Calculated properties

crystal, space group, system, method, remark, result
Sr4Pt2Au, R-3m, -, DFT (LDA), -, mean density of states in a window of roughly ±0.4 eV centred on E_F 0.529 states/eV per atom
Ba2Pt6SiAs, R-3m, -, DFT (PBEsol), -, lowest zone-centre optic mode frequency (negative when imaginary) 46.95 cm⁻¹
Y3Sb2S(10-10) surface, No. 164, 14.4 Å thick film, DFT (r2SCAN), doubtful, mean density of states in a window of roughly ±0.2 eV centred on E_F 0.411 states/eV per atom
CsKC2(010) surface, No. 62, 5.9 Å thick film, DFT (PBEsol), -, γ_surf 0.2 J/m²
PtCuAl(110) surface, No. 216, 10.2 Å thick film, optB88-vdW, doubtful: it includes the strain energy of another functional's geometry, γ_surf 1.3 J/m²
WMoS4, No. 187, "Bi on the S site (next to 3 Mo), 1-in-16 replacement", optB86b-vdW, -, net spin magnetic moment per cell 0.939 Bohr magnetons; maximum spin magnetic moment on a single atom 0.158 Bohr magnetons
chalcostibite CuSbS2, No. 62, "Hf on the Sb site, 1-in-8 replacement", DFT (r2SCAN), -, lattice parameter along the a axis 6.124 angstrom; b-axis length 3.779 angstrom; cell length c 14.24 angstrom; average distance from the dopant site to its 3 nearest neighbors 2.504 angstrom; atomic volume change ΔΩ/Ω_0 -1.935 %
Zr4Ru, No. 87, -, DFT (PBEsol), -, mean density of states in a window of roughly ±0.4 eV centred on E_F 1.062 states/eV per atom
GaAl3As2Sb2, No. 160, "neutral Sb antisite on the As site (next to 4 Al), 32-site supercell, all Δμ = 0 relative to the elemental phases", PET-OMat-S (machine-learned potential), -, formation energy 0.6 eV
MgPbSSe, No. 187, "neutral Pb antisite on the Se site, cell size N_atoms = 32", mTASK, doubtful, net spin magnetic moment per cell 2.017 Bohr magnetons; maximum spin magnetic moment on a single atom 0.490 Bohr magnetons
Bi2Te3-type In2Te3, R-3m, "Na substituting for In, 1 in 14", r2SCAN+rVV10, "doubtful: the cells may differ in a second way, such as a distortion that only some of them made, so their differences needn't come from the stated change", ΔE_sub 0.1 eV
HfAu8, No. 139, -, DFT (r2SCAN), -, calculated E_g 0.0 eV